Calculated properties

1. Zr5AlC2 (P-6m2), Pb substituting for Al, 1 in 4: PBEsol ΔE_sub -0.46 eV
2. ordered CaCd0.5Hg0.5Ge (No. 115): r2SCAN electronic density of states near the Fermi level (within about 0.4 eV) 0.232 states/eV per atom, alloy formation enthalpy from the P4/nmm parent compounds CaHgGe and CaCdGe -4.453 meV atom⁻¹
3. TiCrMnAl (110) surface (No. 216), slab thickness = 6.3 Å: r2SCAN (remark: doubtful) electronic density of states near the Fermi level (within about 0.2 eV) 0.643 states/eV per atom, degree of spin polarisation around EF -26.30 %, maximum local spin moment 3.655 Bohr magnetons
4. CaPuO4 (R-3m), (11-20) surface, 5.8 Å film: PBEsol surface energy per unit area 0.94 J m-2
5. Cu3Ge (No. 194), neutral Cu-on-Ge antisite defect (CuGe), 24-site supercell: r2SCAN electronic density of states near the Fermi level (within about 0.4 eV) 0.281 states/eV per atom
6. ordered Na0.8Li0.2I (100) surface (No. 71), slab thickness = 8.9 Å: HLE16 calculated lowest direct band-gap energy E_dir 4.778 eV
7. In5NAs4 (No. 82), neutral vacancy on the In sublattice (VIn) (next to 1 N), 30-atom supercell, elemental reference states: r2SCAN defect formation enthalpy ΔHf 3.89 eV
8. Sr2FeTaO6 (010) surface (No. 14), slab thickness = 5.6 Å: r2SCAN+rVV10 (remark: not the ground state) ionization potential (IP) 3.81 eV
9. InSnSb2 (R-3m), Ga substituting for In, 1 in 7: r2SCAN ΔE_sub 0.35 eV
10. Ta2Te2Se (No. 6): HSE06 calculated band gap 0.00 eV
11. HfB (001) surface (No. 63), slab thickness = 9.6 Å: HISS (remark: doubtful: it includes the strain energy of another functional's geometry) surface energy per unit area 3.05 J m-2
12. ordered Cd0.8Hg0.2S0.6Se0.4 (010) surface (No. 160), slab thickness = 8.4 Å: HSE12s calculated lowest direct band-gap energy E_dir 2.284 eV
13. KAt (110) surface (No. 225), slab thickness = 12.7 Å: PBEsol surface energy per unit area 0.18 J m-2
14. Pt2NiAl3 (R3m): PET-OMat-S (machine-learned potential) GH 20.81 GPa, VRH Young's modulus 59.30 GPa, c11 151.1 GPa, c12 110.8 GPa, c13 125.2 GPa, c33 178.1 GPa
15. MoCoP (Pnma), neutral Co vacancy, 24-atom cell: r2SCAN electronic density of states near the Fermi level (within about 0.4 eV) 0.699 states/eV per atom
16. ZrSe2 (P4/nmm), As substituting for Se (8-fold site), 1 in 16: N12 (remark: doubtful: it relaxed to a cell whose proportions differ from the given one's by over 8%) ΔE_sub 0.22 eV
17. TiPd2 (No. 139), Pb at the Pd position (PbPd), 1 out of 18: PBEsol ΔE_sub 0.49 eV
18. ZnSn2 (No. 225), Cu at the Zn position (CuZn), 1 out of 8: r2SCAN+SOC (remark: doubtful) electronic density of states near the Fermi level (within about 0.4 eV) 0.298 states/eV per atom
19. ordered SrMg0.5Zn0.5Bi2 (No. 119): HISS (remark: doubtful: the k-points may have missed a band edge, or a crossing of bands) calculated lowest direct band-gap energy E_dir 0.616 eV
20. Ga2B3N5 (Cm): HSE06 calculated largest eigenvalue gap in the neighborhood of the Fermi level 4.239 eV, calculated occupied-unoccupied gap 4.239 eV
21. CuAlF6 (R-3): PBEsol volume per atom 10.9 Å³/atom
22. Ti5Ge2Si (No. 69), neutral vacancy on the Ge sublattice (VGe), 32-site supercell: PBEsol electronic density of states near the Fermi level (within about 0.4 eV) 1.108 states/eV per atom
23. ordered Mg0.5Cd0.5Se0.5Te0.5 (010) surface (No. 9), slab thickness = 8.8 Å: HSE06 ionization potential (IP) 6.33 eV
24. TiTaNbIr (110) surface (No. 216), slab thickness = 6.7 Å: SevenNet-0 (machine-learned potential) surface energy per unit area 2.03 J m-2
25. La6SeSO6 (No. 146): B3LYP calculated band gap 1.25 eV
26. TiCoSi (No. 129), neutral Co-on-Ti antisite defect (CoTi), 24-atom supercell, elemental reference states: MACE-MPA-0 (machine-learned potential) defect formation enthalpy ΔHf 1.75 eV
27. ordered Ba0.5Sr0.5Al (No. 63): mBEEF electronic density of states near the Fermi level (within about 0.2 eV) 0.444 states/eV per atom
28. Ta11Nb (No. 12): r2SCAN electronic density of states near the Fermi level (within about 0.4 eV) 1.292 states/eV per atom
29. Ta10Ge7 (11-20) surface (No. 162), slab thickness = 7.7 Å: r2SCAN electronic density of states near the Fermi level (within about 0.2 eV) 0.482 states/eV per atom
30. CaGa4O7 (No. 15), As at the O position (AsO) (site 3 of 4), 1 out of 14: r2SCAN unit-cell parameter a 13.20 angstrom, b-axis length 9.291 angstrom, lattice parameter c 5.761 angstrom, doped-site bond distance d_avg, averaged over the 2 nearest neighbours 2.349 angstrom, relative variation of the volume per atom 3.908 %
31. MgCd5Te6 (No. 146), In at the Cd position (InCd) (site 1 of 3), 1 out of 10: HSE06 calculated largest eigenvalue gap in the neighborhood of the Fermi level 1.371 eV, calculated occupied-unoccupied gap 0.000 eV
32. Mo2STe3, Se substituting for Te (site 2 of 3) in a sheet, 1 in 18: HSE12 (remark: doubtful) ionization potential (IP) 5.75 eV